Simulation summary

amorphous Ga2O3, Ga atom (bonded to 4 O; 3.45 Å from the defect) at an O vacancy holding one H (charge -1; as H on metal; the missing O was bonded to 3 Ga; nearest metals Ga at 1.5 Å, Ga at 1.7 Å, Ga at 2.2 Å, Ga at 2.9 Å and Ga at 3.4 Å)
functional: LAK on r2SCAN geometries
remark: such values missed their lab check; a learned potential made the glass; metals trap two of the electrons, and in HSE06 such forms are almost never as stable as charge +1; includes a lasting rearrangement of the glass
⁷¹Ga quadrupolar coupling constant C_Q: -22.6 MHz

amorphous InGaZnO4, Ga atom (with a share of the trapped electrons; neighbours O at 1.89 and 1.95 Å; H at 1.62 Å; nearest metal In at 2.61 Å; 1.59 Å from the defect) at an O vacancy holding one H (charge -1; as H on metal; the missing O was bonded to 1 In, 1 Ga and 1 Zn; nearest metals In at 1.5 Å, Ga at 1.6 Å, Ga at 2.6 Å, Ga at 3.5 Å and Ga at 3.6 Å)
functional: LAK on r2SCAN geometries
remark: such values missed their lab check; a learned potential made the glass; the structure isn't a minimum in HSE06; metals trap two of the electrons, and in HSE06 such forms are almost never as stable as charge +1
⁷¹Ga quadrupolar coupling constant C_Q: -24.7 MHz
η (EFG): 0.77